Calculated properties

HSE gives the oxygen interstitial (O_i) in AlAs (in the lowest form on its migration path) (remark: a rival form or path lies close; not checked against measurements) a relaxation volume (charge -2, Fermi level at the valence band top) of 2.8 Å³ and a relaxation volume (charge -2, Fermi level at the conduction band bottom) of 9.5 Å³. HSE06 on r2SCAN geometries gives an O atom (bonded to 2 In and 2 Zn; 3.39 Å from the defect) at an O vacancy holding one H (charge -1; as H on metal; the missing O was bonded to 1 In and 3 Zn; nearest metals Zn at 1.5 Å, Zn at 2.0 Å, Zn at 2.1 Å, In at 2.1 Å and In at 3.5 Å) in In-Zn-O in the amorphous phase (In:Zn at. ratio 1:3) (remark: such values missed their lab check; a learned potential made the glass; it may ionize in a larger cell; metals trap two of the electrons, and in HSE06 such forms are almost never as stable as charge +1) a quadrupole coupling C_Q of ¹⁷O of -2.22 MHz. r²SCAN gives an In atom (with a share of the trapped electrons; neighbours O at 2.13, 2.15 and 2.16 Å; nearest metal Zn at 2.51 Å; 2.85 Å from the defect) at interstitial H (charge -1; as a hydroxyl; nearest metals Ga at 2.4 Å, In at 2.5 Å, Zn at 2.7 Å, In at 2.9 Å and In at 3.0 Å) in low-density a-InGaZnO4 (ρ = 4.75 g/cm³) (remark: a learned potential made the glass; metals trap two of the electrons, and in HSE06 such forms are almost never as stable as charge +1) a gain of s electrons in the atom's sphere (relative to the same atom without the defect) of 0.17. ωB97X-D3(BJ) gives gaseous ScH3⁻ (doublet, anion of: scandium trihydride) a Hirshfeld charge on the Sc atom of -0.06 e, a Hirshfeld charge on each H atom of -0.31 e, a Hirshfeld spin population on the Sc atom of 0.98 and a Hirshfeld spin population on each H atom of 0.01. r2SCAN+rVV10//rev-vdW-DF2 predicts that θ-CuAl2(001) slab with Al termination and a CH3 adsorbate layer (1.46 nm² cell) (remark: not checked against measurements; the surface itself rearranges) has a mean adsorption energy per adsorbate (negative if bound) (4.1 per nm²) of -2.14 eV, a mean adsorption energy per adsorbate (negative if bound) (6.8 per nm²) of -2.11 eV and a mean adsorption energy per adsorbate (negative if bound) (8.9 per nm²) of -1.99 eV. ωB97M-V//ωB97X-D3(BJ) gives the gas-phase dissociation MoO2Cl(NEt2)⁺ → MoOCl(NEt2)⁺ + O (remark: not checked against measurements; the ion is at best metastable) a dissociation energy at 0 K of 4.82 eV. RPBE//r2SCAN+rVV10 predicts that the reaction O-WF5* + SiH4 → O-WHF4* + SiH3F (ligand swap with a co-reactant; following O-H* + WF6 → O-WF5* + HF; the grafted W is bonded to one O of the surface) on low-cristobalite SiO2(101) with 4.9 single silanol groups per square nanometre (1.63 nm² cell) (remark: not checked against measurements) has an activation barrier (from the adsorbed state) of 1.25 eV, a transition-state energy (relative to the separated reactants) of 1.43 eV, a reverse barrier (from the adsorbed products) of 0.59 eV and an overall barrier (largest rise from any state to a later one, desorption included) of 1.43 eV. HISS + one-dimensional multiphonon theory with HSE06 coupling predicts that Ga on Si's site next to interstitial C in diamond cubic Si (space group Fd-3m) (net spin 1 μB at charge 0 and 0 μB at charge -1, in a metastable form at charge 0) (remark: other routes probably dominate; such values missed their lab check badly, and real capture can be far faster) has a direct multiphonon capture cross-section at 300 K (electron capture at charge 0) of 6.5e-18 cm². r2SCAN+rVV10 predicts that polar orthorhombic (Pca21) ZrO2 with La on 6.25% of the cation sites and Nb on 6.25% of the cation sites ((001) film at 0% biaxial strain, one quasi-random Zr28La2Nb2O64 cell, single domain, axis 1 the long one and 3 along the polarization as counted from fluorite) (remark: not checked against measurements) has a piezoelectric constant e33 of -1.98 C/m², a piezoelectric constant e31 of -2.13 C/m², a piezoelectric constant e32 of -1.97 C/m², a piezoelectric constant e15 of -0.30 C/m² and a piezoelectric constant e24 of 0.81 C/m². TASK on r2SCAN geometries predicts that crystalline InGaZnO4 (R3m) at a substitutional Ce doping level of 1.4×10²¹/cm³ (Ga-site fraction 11.1%) (crystal with Ga and Zn in separate layers, periodic array of neutral dopants, at the undoped r2SCAN lattice, no spin-orbit coupling) (remark: not checked against measurements; one dopant per cell can't show mixed charge states; dopant states pin the Fermi level, so the carrier count is an estimate) has a number of free electrons per dopant of 0.19. GGA-PBEsol gives the band of the O-H stretch of OH bonded to two Al (the higher in wavenumber of 2 such; 2 modes per cell) at the reacting site before the step O-H* + HfCl4 → O-HfCl3* + HCl on α-Al2O3(0001) (hydroxylated, bridging OH: 15.3 nm⁻²) (1.4 nm² cell) a mean length of the stretching bonds of 0.968 Å. r2SCAN-D4//ωB97X-D3(BJ) predicts that the gas-phase reaction HfCp2Cl2 + SiH3OH → Hf(OSiH3)CpCl2 + CpH (second reactant: a molecular model of a lone silanol, in its smallest model; surface modeled: silica) (remark: not checked against measurements; part of the path wasn't followed, so the barrier may be higher) has an activation enthalpy at 298 K (from separated reactants, singlet path) of 38.8 kJ/mol. transition-state theory on optB88-vdW//r2SCAN+rVV10 predicts that tetrakis(dimethylamido)titanium adsorbed on bare Mo(110) surface (1.12 nm² cell, gas at 10 Pa) (remark: not checked against measurements) has a log10 of the equilibrium fractional coverage by the intact molecule, ignoring reactions (250 °C) of 0.0. scalar-relativistic r2SCAN gives the isolated neutral Br–Re diatomic system (lowest electronic state found, head-on collision, by centre-of-mass energy) (remark: not checked against measurements; lacks spin-orbit coupling, which matters here) a distance of closest approach (at 1 eV) of 1.857 Å, a distance of closest approach (at 3 eV) of 1.785 Å, a distance of closest approach (at 10 eV) of 1.635 Å, a distance of closest approach (at 30 eV) of 1.428 Å and a distance of closest approach (at 100 eV) of 1.164 Å. ωB97M-V//ωB97X-D3(BJ) gives the gas-phase dissociative electron attachment e⁻ + pyrimidine → C4H3N2⁻ (SMILES [c]1cncnc1) + H (remark: not checked against measurements) a thermochemical threshold energy at 0 K of 3.05 eV. scalar-relativistic ωB97M-V gives the isolated neutral Be–Au diatomic system (lowest electronic state found, head-on collision, by centre-of-mass energy) (remark: not checked against measurements) a distance of closest approach (at 1 eV) of 1.558 Å, a distance of closest approach (at 3 eV) of 1.461 Å, a distance of closest approach (at 10 eV) of 1.278 Å, a distance of closest approach (at 30 eV) of 1.063 Å, a distance of closest approach (at 100 eV) of 0.818 Å and a distance of closest approach (at 300 eV) of 0.597 Å. CCSD(T)//ωB97X-D3(BJ) gives the gas-phase dissociative ionization e⁻ + triazole → C2H2N3⁺ (SMILES C1=NC=N[N]1) + H + 2 e⁻ (parent molecule: 1,2,4-triazole) (remark: a ground state's spin is unsure) a thermochemical threshold energy at 0 K of 14.94 eV. HSE gives Ge3LaOs (space group I4mm) (r2SCAN structure) a mean Fermi velocity of 6.56 ×10⁵ m/s. r2SCAN+rVV10 predicts that TiN(111) with 1 ML NH on the next N sites and adsorbed CH2F2 (coverage 1.08 per nm², intact) (remark: an idealized termination) has a shortest nonbonded distance from adsorbate F to surface H of 2.25 Å, a largest change in C-F bond length on adsorption of 0.007 Å and a largest change in C-H bond length on adsorption of 0.001 Å. RPBE + transition-state theory with r2SCAN vibrations predicts that Mo_Al–V_Al defect complex in Al8Mo3 (space group C2/m) (cell with β = 101°) (remark: the same calculation in r2SCAN missed its lab check on diffusion in compounds; a lower path may exist) has a log10 of the defect's own diffusion coefficient in cm²/s at 300 °C (along b) of -16.7. PBE0-D3(BJ)/SMD//B3LYP-D4 with 12 explicit outer waters predicts that the aqueous equilibrium [Sn(NH3)3(H2O)2]²⁺ + NH3 ⇌ [Sn(NH3)4]²⁺ + 2 H2O (remark: the same calculation in ωB97M-V/SMD missed its lab check; the method's mean absolute error on like measurements is 2.2 log units) has a log10 of the binding constant at 25 °C of 0.5. r²SCAN predicts that a silicon antisite on the yttrium site (Si_Y) in SiY (space group Cmcm) (lowest such form found) has a relaxation volume (96-site supercell) of -1.4 Å³ and a Bader charge of the antisite Si atom of -0.69 e. r2SCAN molecular dynamics gives the recoil ejection of Ge from the surface of clean (100) surface of Si0.5Ge0.5 with a p(2×2) arrangement of buckled dimers (kick 50° from the outward normal at a random open azimuth to the Ge atom, which has 2 Ge-Ge and 1 Ge-Si bonds to the surface and is outermost, 1.22 nm² cell at 0 K, one trajectory after a recoil of 11.74 eV) a force pulling the Ge back (at 14.46 fs) of 2.07 eV/Å, a force pulling the Ge back (at 30.63 fs) of 2.38 eV/Å, a force pulling the Ge back (at 50.62 fs) of 1.24 eV/Å, a force pulling the Ge back (at 71.95 fs) of 0.71 eV/Å, a force pulling the Ge back (at 96.1 fs) of 0.54 eV/Å and a force pulling the Ge back (at 122.44 fs) of 0.72 eV/Å. ωB97M-V without VV10//ωB97X-D3(BJ) predicts that gaseous NbH (name: niobium monohydride) has a dipole moment of 2.58 D.